DFT results

Crystal; Space group; System; Theory; Remark; Calculated minimum direct band gap [eV]
CsCaBr3; Cmcm, no. 63; -; HISS; -; 6.153
BaGa3; P63/mmc, no. 194; (10-11) slab, d_slab = 3.6 Å; r²SCAN+D3(BJ); -; 0.245
InAl3N2As2; P3m1; (11-20) surface, 9.1 Å film; HSE12s; -; 0.834
RbNa2AuO2; Pnnm, no. 58; (0 0 1) slab, d_slab = 10.1 Å; r²SCAN; -; 1.457
In2Ga3AsSb4; R3m, no. 160; (11-20) slab, d_slab = 6.6 Å; SOGGA; -; 0.431
ordered PbS0.4Se0.6; Immm, no. 71; -; HSEsol; -; 0.718
MgZn3S3Se; P3m1, no. 156; -; MS1; -; 2.151
Mg2Cd2STe3; Cm, no. 8; (0 1 0) slab, d_slab = 6.7 Å; HISS; -; 3.105
artroeite (H2PbAlO2F3); -; (0 1 0) slab, d_slab = 11.6 Å; HSE; doubtful; 5.788
BaZnO2; Pna21; (100) surface, 15.8 Å film; GGA-PBEsol; -; 1.771
BaYCuSe3; P21/m, no. 11; -; HSE; -; 1.544
ordered Cd0.8Zn0.2Se; R3m, no. 160; (11-20) slab, d_slab = 8.5 Å; HSE; -; 2.310
Tl2GeF6; P-3m1, no. 164; (11-20) slab, d_slab = 11.6 Å; HSE12; -; 6.301
Cd2ZnTe3; Cc, no. 9; -; r²SCAN+D3(BJ)-ATM; -; 1.295
Sb4STe5; Cm; sheet, 1 layer; GW (G0W0@r²SCAN); -; 1.300
ordered Hf0.25Zr0.75S2; R-3m, no. 166; -; r²SCAN+rVV10; -; 1.254
ScCuOS; P4/nmm, no. 129; -; HISS; -; 3.234
MgY2Te4; C2/m, no. 12; -; HSE; -; 1.754
Ca2CdI6; P-31m; sheet, 2 layers; DFT-LDA; -; 2.666
Ba2HgPSb; P21/m, no. 11; (1 0 0) slab, d_slab = 7.6 Å; HISS+SOC; -; 1.266
BaAl2Ti2O8; P-3, no. 147; (10-11) slab, d_slab = 12.3 Å; r²SCAN+D3(BJ); -; 4.785
RbBS2; R-3c; (10-11) surface, 11.2 Å film; GGA-PBEsol; -; 2.378
TiS2I2; C2/m, no. 12; nanosheet, 2L; HSE12s; -; 1.848
SnGe2Se2Te; Cmc21, no. 36; (0 1 0) slab, d_slab = 9.1 Å; DFT-LDA; -; 0.836